DFT results

compound  symmetry  theory  density of states within about 0.2 eV of the Fermi level [states/eV per atom]
Hf-Zr-Al compound HfZrAl₄  F4̄3m, no. 216  PBEsol  0.356